Computed values

At the HSEsol level, the (100) Ag₂GeSTe₂ surface (Cmc2₁) (film 19.5 angstroms in thickness) shows a valence band maximum below the vacuum level of 5.42 eV. At the PET-OMat-S (machine-learned potential) level, a neutral P monovacancy (V_P) (5-fold site) in YCu₃P₂ (P1̄) (vs. pure elements, 24 atoms/cell) shows a ΔEf of 1.11 eV. According to r²SCAN, In3Se2S2 (C2/m) has a DOS near EF (about ±0.2 eV) of 0.184 states/eV per atom. At the PET-OMat-S (machine-learned potential) level, Ni5Si (Cmmm) shows a shear modulus (VRH average) of 81.20 GPa, a Young's modulus (Voigt–Reuss–Hill average) of 215.6 GPa, a VRH Poisson's ratio of 0.327, a vL (polycrystal) of 6.172 km s⁻¹, a vt (polycrystal) of 3.126 km s⁻¹ and a θD^el of 473.3 K. According to PBEsol, ordered In₀.₂Ga₀.₂Al₀.₆Sb (Cm) has a calculated largest energy gap near the Fermi level of 0.676 eV and a calculated HOMO-LUMO gap of 0.676 eV. According to r²SCAN, the (001) V₂NiSi₂ surface (C2/m) (film 15.2 angstroms in thickness) has an average distance from each atom to its closest neighbor of 2.306 Å, a geometric slab thickness excluding atomic radii of 13.91 Å and a minimum interatomic distance of 2.155 Å. According to r²SCAN, Te on the Br site (Te_Br) in Cs₂LiIrBr₆ (P3̄m1) (sublattice concentration 1/18) has a net spin magnetization integrated over the cell of 1 Bohr magnetons and a maximum site-projected spin moment of 0.376 Bohr magnetons. According to r²SCAN, the (001) SrCuS₂ surface (Cmcm) (film 4.5 angstroms in thickness) has an electron affinity (EA) of 4.63 eV. At the r²SCAN level, the (001) Mn₄CuS₈ surface (F4̄3m) (film 4.6 angstroms in thickness) (remark: not the ground state) shows an average distance from each atom to its closest neighbor of 2.302 Å, a geometric slab thickness excluding atomic radii of 2.679 Å and a minimum interatomic distance of 2.278 Å. At the SevenNet-0 (machine-learned potential) level, Ni3Ga2Al (P-3m1) shows a cell volume per atom of 12.2 Å³/atom. At the LDA level, the (010) Na₂HOBr surface (P2₁/m) (film 5.6 angstroms in thickness) (remark: doubtful: it includes the strain energy of another functional's geometry) shows a surface energy γ of 0.49 J/m². At the r²SCAN+rVV10 level, Bi on the Hg site (Bi_Hg) in cinnabar-type mercury oxide (sublattice concentration 1/12) shows a calculated HOMO-LUMO gap of 0.000 eV. According to SevenNet-0 (machine-learned potential), a neutral Ti monovacancy (V_Ti) (13-fold site) in Ti₃TaC (C2/m) (vs. pure elements, 30 atoms/cell) has a ΔEf of 3.00 eV. At the HSE06 level, Sr₂CaP₄ (Fdd2) shows a calculated electronic band gap of 1.57 eV. At the optB88-vdW level, Ge on the Ga site (Ge_Ga) in Sc₄Pd₂CuGa (R3̄m) (sublattice concentration 1/4) (remark: doubtful: it includes the strain energy of another functional's geometry) shows a substitution energy E_sub of -0.16 eV. According to r²SCAN+D3(BJ), a neutral Si monovacancy (V_Si) in MgZnSiO₄ (C2/m) (vs. pure elements, 28 atoms/cell) has a ΔEf of 13.72 eV. At the LDA level, ZrCo₄Ge₆ (I4̄2m) shows a calculated electronic band gap of 0.00 eV. According to SOGGA, the (110) Ba₂Bi₂S₅ surface (C2/m) (film 9.7 angstroms in thickness) has a valence band maximum below the vacuum level of 3.81 eV. According to PET-OMat-S (machine-learned potential), Ta₅Nb₂Ni₆ (R3̄m) has a shear modulus (VRH average) of 83.70 GPa, a Young's modulus (Voigt–Reuss–Hill average) of 220.0 GPa, an elastic tensor component C11 of 310.8 GPa, an elastic tensor component C12 of 142.2 GPa, an elastic tensor component C13 of 136.4 GPa and an elastic tensor component C33 of 323.8 GPa. According to r²SCAN, Mo on the Zr site (Mo_Zr) in strontium zirconium oxide (Pnma) (doped with 12.5% molybdenum) (remark: doubtful: differences from other cells or methods may come from unequal k-meshes, smearings or other settings) has a maximum site-projected spin moment of 1.199 Bohr magnetons. According to LDA, Zr₆VTe₂ (P6̄2m) has a DOS near EF (about ±0.4 eV) of 0.862 states/eV per atom. According to LDA, the (010) CaAgSb surface (Pnma) (film 4.6 angstroms in thickness) (remark: doubtful: it includes the strain energy of another functional's geometry) has a surface energy γ of 0.93 J/m². According to PBEsol, DyTi2Ga4 (I4/mmm) has a DOS near EF (about ±0.4 eV) of 1.452 states/eV per atom, an electron spin polarization in an energy window around EF of -43.04 % and a maximum site-projected spin moment of 4.745 Bohr magnetons. At the DD-r²SCANH level, a neutral N monovacancy (V_N) (site 1 of 8) in ordered Sc₀.₁₂₅Ga₀.₆₂₅Al₀.₂₅N (Cm) (32 atoms/cell) (remark: doubtful) shows a calculated largest energy gap near the Fermi level of 1.572 eV.